- Nb2Te3 (P21/m), (010) surface, 3.6 Å slab: HSE12s computed energy gap 0.4 eV
- Ru6Co6CuNi3 (Fmm2): DFT (r2SCAN) computed energy gap 0.0 eV
- Sr2MgAg (P4/mmm): mBEEF computed energy gap 0.0 eV
- Sn2Ge3C (Imm2): DFT (r2SCAN) computed energy gap 0.0 eV
- ScHCl (R-3m), sheet, 3 layers: r²SCAN+D3(BJ) computed energy gap 0.0 eV
- VTaCSe2 (P3m1), sheet, 2 layers: HSE06+D3(BJ) computed energy gap 0.0 eV
- MgHf2S4 (C2/m), (110) surface, 10.2 Å slab: hybrid DFT (HSE06) computed energy gap 0.0 eV
- NbMoTi2O8 (C222): DFT-LDA computed energy gap 0.0 eV